Q: What does r2SCAN give for Fe2Pd4CuPt in Cmmm, orthorhombic (4 GPa)?
A: The maximum first-shell Pt–neighbour separation r_max is 2.740 Å and the volumetric strain is -1.987 %.

Task: estimate the r2SCAN result for MnPtNi4 in Cmmm.
Answer: maximum first-shell Pt–neighbour separation r_max 2.612 Å

Task: estimate the r2SCAN result for Ta2Nb2Pt in Cm (+1.2% uniaxial strain along [010]).
Answer: maximum first-shell Pt–neighbour separation r_max 3.441 Å and strain averaged over the two transverse directions -0.427 %

Task: estimate the r2SCAN+D3(BJ) result for PtS2Cl6 in P-1 (at 8 GPa).
Answer: maximum first-shell Pt–neighbour separation r_max 2.282 Å and volumetric strain -21.09 %

Task: estimate the r2SCAN result for HfTaPt10 in C2/m, monoclinic ((001) plane strained biaxially by -1%).
Answer: maximum first-shell Pt–neighbour separation r_max 2.931 Å and out-of-plane strain ε⊥ for the (001) orientation 1.243 %

Q: What does r2SCAN give for TaPt5 in C2/m (+1.5% biaxial strain in the (001) plane)?
A: The maximum first-shell Pt–neighbour separation r_max is 2.934 Å and the out-of-plane strain ε⊥ for the (001) orientation is -1.675 %.

Task: estimate the r2SCAN result for Ta3Nb5Pt2 in Amm2, orthorhombic.
Answer: maximum first-shell Pt–neighbour separation r_max 3.055 Å

Task: estimate the r2SCAN result for VWRhPt in Pmmm, orthorhombic.
Answer: maximum first-shell Pt–neighbour separation r_max 2.746 Å

Task: estimate the r2SCAN result for PdPtAuCu2 in Cm (at 5 GPa).
Answer: maximum first-shell Pt–neighbour separation r_max 2.770 Å and volumetric strain -2.527 %

Q: What does r2SCAN give for NbNiPt in C2/c, monoclinic ((001) plane strained biaxially by +1.5%)?
A: The maximum first-shell Pt–neighbour separation r_max is 2.813 Å and the out-of-plane strain ε⊥ for the (001) orientation is -1.098 %.

Task: estimate the r2SCAN result for CoPt3 in C2/m, monoclinic ((001) plane strained biaxially by +3.6%).
Answer: maximum first-shell Pt–neighbour separation r_max 2.895 Å and out-of-plane strain ε⊥ for the (001) orientation -3.495 %

Task: estimate the r2SCAN result for RhPt5 in Cmmm, orthorhombic ((010) plane strained biaxially by +1.5%).
Answer: maximum first-shell Pt–neighbour separation r_max 2.811 Å and out-of-plane strain ε⊥ for the (010) orientation -1.967 %

Task: estimate the r2SCAN result for Pt4AgTiCu4 in Pmmm (-4.5% biaxial strain in the (100) plane).
Answer: maximum first-shell Pt–neighbour separation r_max 3.030 Å and out-of-plane strain ε⊥ for the (100) orientation 7.359 %

Task: estimate the r2SCAN result for TiPt4Al in Cmmm, orthorhombic.
Answer: maximum first-shell Pt–neighbour separation r_max 3.012 Å

Q: What does r2SCAN give for AuCd-type NbPt (uniaxial strain ε = -1.6% along [001])?
A: The maximum first-shell Pt–neighbour separation r_max is 2.898 Å and the strain averaged over the two transverse directions is 0.455 %.

Q: What does r2SCAN+D3(BJ) give for PtPdSe4 in C2/m (+1.5% biaxial strain in the (100) plane)?
A: The maximum first-shell Pt–neighbour separation r_max is 2.525 Å and the out-of-plane strain ε⊥ for the (100) orientation is -2.284 %.

Task: estimate the r2SCAN+D3(BJ) result for HfTa2Pt2S10 in C2/m, monoclinic ((100) plane strained biaxially by -1.5%).
Answer: maximum first-shell Pt–neighbour separation r_max 2.413 Å and out-of-plane strain ε⊥ for the (100) orientation 1.744 %

Q: What does r2SCAN give for MgPt5 in Cmmm, orthorhombic (uniaxial strain ε = +1.5% along [100])?
A: The maximum first-shell Pt–neighbour separation r_max is 2.898 Å.

Task: estimate the r2SCAN+rVV10 result for Sn2PtS3Se3 in Cm, monoclinic (1 GPa).
Answer: maximum first-shell Pt–neighbour separation r_max 2.518 Å and volumetric strain -3.263 %

Task: estimate the r2SCAN result for B19 VPt (uniaxial strain ε = +1.6% along [010]).
Answer: maximum first-shell Pt–neighbour separation r_max 2.788 Å and strain averaged over the two transverse directions -0.342 %

Q: What does r2SCAN give for Nb4Mo3Pt in Pmmm (+4.5% biaxial strain in the (001) plane)?
A: The maximum first-shell Pt–neighbour separation r_max is 3.407 Å and the out-of-plane strain ε⊥ for the (001) orientation is -4.436 %.

Task: estimate the r2SCAN result for Nb2PtAl3 in Cmmm, orthorhombic ((001) plane strained biaxially by +1%).
Answer: maximum first-shell Pt–neighbour separation r_max 2.960 Å and out-of-plane strain ε⊥ for the (001) orientation -1.129 %

Task: estimate the r2SCAN result for MoPt2-type WPt2 (12 GPa).
Answer: maximum first-shell Pt–neighbour separation r_max 2.778 Å and volumetric strain -3.447 %